Compound & Case & Functional & Sn–Cl distance (bond broken in the reaction) [Å] & Mayer bond order for the tin–chlorine bond that undergoes cleavage in the reaction & Zn–C distance (bond broken in the reaction) [Å] & Mayer bond order for the zinc–carbon bond that undergoes cleavage in the reaction & Separation of the tin and carbon atoms between which the reaction forms a bond [Å] & Mayer bond order of the new Sn–C bond made by the reaction \\
\hline
intermediate species in the vapor-phase ligand exchange of Sn(C$_{2}$H$_{5}$)Cl with Zn(C$_{2}$H$_{5}$)$_{2}$ producing Sn(C$_{2}$H$_{5}$)$_{2}$ and Zn(C$_{2}$H$_{5}$)Cl & 2S+1 = 1, bonds present: old and new, off-path structure & ωB97X-D3(BJ) & 2.61 & 0.45 & 2.45 & 0.22 & 2.27 & 0.79 \\